- Ba2MnF6 (I4/mmm): r²SCAN+U density-of-states mass of conduction electrons 0.60 m0, conduction-band effective DOS at 300 K 1.2e+19 per cm³, energy separation to the next conduction band of the same spin 0.83 eV, hole effective mass mp* 32 m0, hole density-of-states effective mass 22 m0, effective density of states for holes at T = 300 K 2.6e+21 per cm³
- ZrNbAlC (P63mc): r2SCAN meta-GGA (remark: metallic, and in good metals electrons carry most of the heat) carrier thermal conductivity at 300 K according to the Wiedemann–Franz law 34 W m⁻¹ K⁻¹, Pugh ratio (K/G) 1.43, longitudinal speed of sound 7.23 km s⁻¹, shear-wave speed cs 4.35 km s⁻¹, average sound speed v_avg 4.81 km s⁻¹, θ_Debye 570 K, amorphous limit of the lattice thermal conductivity 1.4 W m⁻¹ K⁻¹
- Mn3FeSn2(PO4)6 (P1): HSE06 hybrid DFT calculated energy band gap 1.45 eV
- Ba3CaZn2 (P4/mmm): r2SCAN meta-GGA atomic volume 40.4 Å³/atom
- ScMg2Zn9 (R-3m): r2SCAN meta-GGA (ρλ)_max (worst transport axis) 17.5 ×10⁻¹⁶ Ω m²
- Mn2CrO4 (P-1): r²SCAN+U atomic volume 11.0 Å³/atom
- C11H9N5O8 (Cc): r2SCAN meta-GGA r²SCAN energy gap without spin-orbit interaction 1.72 eV
- LaPdPtIn (P-6m2): r2SCAN meta-GGA width of the photon-energy range with hyperbolic dispersion 0.00 eV, absorptive part ε2 of the interband dielectric function averaged from 800 to 2500 nm 34
- BiCuP2Se6 (P-31c): r²SCAN+rVV10 m* of holes parallel to the (001) plane 1.6 m0, hole effective mass along [001] 1.7 m0
- Ti5MnCo6 (Cmmm): r2SCAN meta-GGA magnetization M 0.72 Bohr magnetons per atom
- SrGa2Sb2O7 (R32): r2SCAN meta-GGA energy separation between the two highest valence bands 0.29 eV
- Na2IrH5 (Pnma): r2SCAN meta-GGA nearest-neighbour bond length d(Ir–H) 1.61 Å, nearest-neighbour bond length d(Na–H) 2.33 Å
- Ag3NpSe4 (C2/m): r2SCAN meta-GGA average Bader volume per Ag atom 19.4 Å³, average Bader volume per Np atom 20.3 Å³, average Bader volume per Se atom 26.5 Å³
- wolframite-type indium niobate: r2SCAN meta-GGA modulus of elasticity in shear 68.1 GPa, elastic modulus 182 GPa, lateral contraction ratio ν 0.33, ρ_calc 6.22 g/cc, modulus of hydrostatic compression 181 GPa, universal elastic anisotropy (AU) 0.44; vs observed: bulk modulus 179 GPa (wolframite)
- Co2As2O7 (P1): r²SCAN+U VB1–VB2 splitting in the spin channel of the VBM 0.00 eV
- YMn2Ga2C (P4/mmm): r2SCAN meta-GGA perceptual lightness L* 78, colour parameter a* 0.00, b* (CIELAB color) 7, colour coordinate C* (CIELAB) 7